Formula; Case; Functional; Remark; Result
adsorbate-free Ru (0001) facet; "surface Ru atom (bonded to 9 Ru, and to 2 C and Cr of the adsorbate; 0.1 Å above the adsorbate-free surface's top heavy atom; one of 2 alike) beside reacted Cr(CO)6 (split into C4CrO4 (on Ru) and 2 × CO (on Ru)), coverage 0.99 per nm²"; r2SCAN ΔSCF on r2SCAN+rVV10 geometries; "its lab check passed, but had no case like this; other products may be lower"; "ruthenium 3d5/2 electron binding energy below the Fermi level after calibration against a single experimental peak 279.71 eV; Ru 3d5/2 CLS relative to the substrate component -0.29 eV; ΔBE_initial(Ru 3d5/2) vs. substrate peak -0.33 eV; final-state (screening) contribution to the Ru 3d5/2 binding energy shift from the substrate line 0.04 eV"
bare RuAl(110) surface; "surface Ru atom (bonded to H, 6 Al and 4 Ru; 0.1 Å above the adsorbate-free surface's top heavy atom) beside reacted MeSH (split into CH3S (on Ru) and H (on Ru)), coverage 1.00 per nm²"; RPBE ΔSCF on r2SCAN+rVV10 geometries; "its lab check passed, but had no case like this; its calibration, in a metal, may not carry over; other products may be lower"; ruthenium 3d5/2 electron binding energy below the Fermi level after calibration against a single experimental peak 278.65 eV